DFT results

According to SCAN, K2Ge2F4ICl (space group Pm, monoclinic) (remark: doubtful) has an electron band mass of 0.91 m0.